{"compound": "Ti4AlGeN2", "space_group": "No. 187", "method": "PBEsol", "frequency of the lowest Γ-point optical mode (negative values denote imaginary frequencies) [cm^-1]": 108.6, "ab-plane electron-phonon resistivity at 300 K [micro-ohm cm]": 15.57, "c-axis ρe-ph at 300 K [micro-ohm cm]": 40.23, "total EPC strength λ": 0.283, "electronic mean free path at T = 300 K [nm]": 7.471}
{"compound": "Na2LiTaS4", "space_group": "P-42m", "system": "+2% uniaxial strain along [100], other dimensions held", "method": "PET-OMat-S+D3(BJ) (machine-learned potential)", "frequency of the lowest Γ-point optical mode (negative values denote imaginary frequencies) [cm^-1]": 33.01}
{"compound": "L21 MnIr2Ga", "method": "HSE06", "frequency of the lowest Γ-point optical mode (negative values denote imaginary frequencies) [cm^-1]": 151.6}
{"compound": "CoGe2", "space_group": "Cmce", "system": "-1.5% biaxial strain in the (001) plane", "method": "PBEsol", "frequency of the lowest Γ-point optical mode (negative values denote imaginary frequencies) [cm^-1]": 117.2}
{"compound": "Zn4SSe2Te", "space_group": "I-42m", "method": "LDA", "frequency of the lowest Γ-point optical mode (negative values denote imaginary frequencies) [cm^-1]": 69.03}
{"compound": "CaMg2P2", "space_group": "No. 164", "system": "-3.6% uniaxial deformation along [0001]", "method": "r²SCAN", "frequency of the lowest Γ-point optical mode (negative values denote imaginary frequencies) [cm^-1]": 174.8, "lattice thermal conductivity (κxx + κyy + κzz)/3 at 300 K [W/m·K]": 10.36, "κph(300 K) perpendicular to the c axis [W/m·K]": 10.42, "lattice thermal conductivity in the c direction at 300 K [W/m·K]": 10.24, "average κL at 300 K (isotopically pure) [W/m·K]": 10.69}
{"compound": "AlInGaBAs4", "space_group": "No. 6", "system": "at 6 GPa", "method": "HSE06", "frequency of the lowest Γ-point optical mode (negative values denote imaginary frequencies) [cm^-1]": 54.44}
{"compound": "Ti2SnO6", "space_group": "No. 46", "method": "rigid-ion Morse (force field)", "frequency of the lowest Γ-point optical mode (negative values denote imaginary frequencies) [cm^-1]": 19.32}